[PBEsol] PbGa2 (space group I4/mmm, no. 139): lowest optical phonon at the zone centre (negative if imaginary) = 55.15 cm⁻¹
[PET-OMat-S (machine-learned potential)] Ti5Pt (space group C2/m, no. 12): lowest optical phonon at the zone centre (negative if imaginary) = 67.45 cm⁻¹
[MACE-MPA-0 (machine-learned potential)] RbZn4As3 (space group P4/mmm, no. 123), -0.5% biaxial strain in the (001) plane: lowest optical phonon at the zone centre (negative if imaginary) = 42.83 cm⁻¹
[rVV10] CBr4N2S3 (space group Pna2_1, no. 33), at 2 GPa: lowest optical phonon at the zone centre (negative if imaginary) = 36.73 cm⁻¹
[PBEsol] zinc metasilicate (space group R-3c, no. 167): lowest optical phonon at the zone centre (negative if imaginary) = -65.68 cm⁻¹
[PET-OMat-S (machine-learned potential)] BaAu2P2 (space group I4/mmm, no. 139): lowest optical phonon at the zone centre (negative if imaginary) = -59.74 cm⁻¹
[PET-OMat-S (machine-learned potential)] NbRu2Ag (space group P4/mmm): lowest optical phonon at the zone centre (negative if imaginary) = 80.08 cm⁻¹
[PET-OMat-S (machine-learned potential)] Mn2SbBi (space group R-3m, no. 166): lowest optical phonon at the zone centre (negative if imaginary) = 81.85 cm⁻¹
[PET-OMat-S (machine-learned potential)] TaTiSn2Se8 (space group C2/m): lowest optical phonon at the zone centre (negative if imaginary) = -87.93 cm⁻¹
[rVV10] C16H22Br6F2As2Sn (space group P-1, no. 2): lowest optical phonon at the zone centre (negative if imaginary) = 27.00 cm⁻¹
[PET-OMat-S (machine-learned potential)] Nd2FeNiO6 (space group P4/mmm, no. 123): lowest optical phonon at the zone centre (negative if imaginary) = -65.03 cm⁻¹
[EAM (force field)] C15 ZrMo2 (space group Fd-3m): lowest optical phonon at the zone centre (negative if imaginary) = 124.5 cm⁻¹